DFT (PBEsol) run on rhombohedral lithium metaniobate (R3c), structure type LiNbO₃, tensile axis ∥ [101̄0], other σ_ij = 0 (remark: the same calculation in r2SCAN missed its lab check; the functionals may not fail in the same way) finished: ideal tensile strength (first maximum of the true stress) = 9.83 GPa
RPBE run on hexagonal trisilicon tetranitride (P6₃/m), β-Si₃N₄ structure, uniaxial tensile stress along [101̄0] (remark: the same calculation in r2SCAN missed its lab check; the crystal gives way abruptly) finished: ideal tensile strength (first maximum of the true stress) = 53.7 GPa
DFT (PBEsol) run on aluminium nitride (P6₃mc), ordered alloy with beryllium at a site fraction x = 1/8 on the aluminum sublattice, wurtzite-type, uncharged Al₇BeN₈ cell in space group P3m1, [0001] tensile loading with all other stresses relaxed to zero (remark: not checked against measurements; earlier instabilities weren't tested; the crystal gives way abruptly) finished: ideal tensile strength (first maximum of the true stress) = 31.9 GPa, nominal tensile strain at the stress maximum = 12.5 %
DFT (PBEsol) run on TiN (Fm-3m), under a constant hydrostatic tension of 2 GPa, in tension along [111], other stresses relaxed, stress and strain counted from the hydrostatic state (remark: not checked against measurements; in r2SCAN an instability sets in before the peak) finished: ideal tensile strength (first maximum of the true stress) = 106.9 GPa, nominal tensile strain at the stress maximum = 42.5 %
DFT (PBEsol) run on interstitial O at the Σ9 (114)[1-10] symmetric tilt grain boundary in bcc Mo, one O atom per 0.21 nm² of boundary, pulled along its normal at 0 K with the lateral lattice held, 36-site bicrystal 4.5 Å across at its narrowest with boundaries 14 Å apart (remark: not checked against measurements; usually a few % past an instability) finished: ideal tensile strength σ_max (peak normal stress) = 24.1 GPa
HSE06 on r2SCAN geometries run on C (Fd-3m), under a constant hydrostatic pressure of 4 GPa, in tension along [100], other stresses relaxed, stress and strain counted from the hydrostatic state (remark: not checked against measurements; in r2SCAN an instability sets in before the peak) finished: ideal strength in tension, estimated at the strain where the r2SCAN stress peaks = 236.4 GPa
HSE06 on r2SCAN geometries run on monoclinic gallium sesquioxide (C2/m), beta gallium oxide type, a longest, b shortest, beta = 104 deg, stretched along [001] with all other strains free to relax (remark: the same calculation in r2SCAN missed its lab check; the functionals may not fail in the same way) finished: ideal strength in tension, estimated at the strain where the r2SCAN stress peaks = 17.4 GPa
RPBE run on gallium monoarsenide (F4̄3m), ordered alloy with aluminum at a site fraction x = 1/4 on the gallium sublattice, cell formula Ga₃AlAs₄, SG P4̄3m, charge 0, tensile axis [111], other σ_ij = 0 (remark: not checked against measurements; earlier instabilities weren't tested) finished: ideal tensile strength (first maximum of the true stress) = 9.94 GPa, nominal tensile strain at the stress maximum = 14.2 %, change in ideal tensile strength relative to the pure host = 3.9 %